Simulation summary

Task: estimate the HISS result for Hg₈S₆TeSe (Cm, no. 8).
Answer: average electron effective mass 0.06 m_e